Simulation summary

Crystal; Case; Theory; Remark; Result
gaseous SiI(OMe)2; name: iododimethoxosilicon; PBE0-D3(BJ)//ωB97X-D3(BJ); not checked against measurements; "ionization energy without geometry relaxation 7.85 eV; adiabatic ionization energy 6.63 eV; EA_vert 1.16 eV; electron affinity (adiabatic) 2.24 eV; negative-ion vertical detachment energy 2.98 eV"
Si-doped t-ZrO2 (P42/nmc, 6.25% Si on cation sites); epitaxially strained to the (001) plane of the polar phase at -2% biaxial strain, in its own lowest-energy orientation, single Zr30Si2O64 SQS; LDA; the same calculation in r2SCAN+rVV10 missed its lab check; "average clamped static dielectric constant 33.2; out-of-plane static permittivity at fixed strain, fourfold axis in plane 39.4; ε_min^S (static, smallest principal value) 23.0; intermediate principal clamped static permittivity ε^S 35.8; largest principal low-frequency dielectric constant, clamped (fixed strain) 40.8"